Computed values

DD-r²SCAN predicts that Ti in an interstitial position (Tiᵢ) in GaN (net spin 0 μB at charge +4 and 1 μB at charge +3) (remark: an unsure charge correction; such values missed their lab check) has a vertical transition energy for radiative electron capture, initial charge state +4 of 2.06 eV, a vertical absorption energy for exciting an electron from the defect at charge +3 to the conduction band of 3.52 eV, a vertical photoluminescence energy for hole capture at charge +3 of 0.17 eV and an E_abs for hole photoemission to the valence band from q = +4 (vertical) of 1.63 eV.
r²SCAN+rVV10 gives an unsupported (110) nanosheet comprising 8 cationic layers of m-ZrO₂ (P21/c) (with 1 HF taken up on each face per 39 Å² cell) (remark: not checked against measurements; sensitive to the arrangement of H; the k-mesh can miss a band edge) an average bulk-based EA of the two surfaces of 3.50 eV.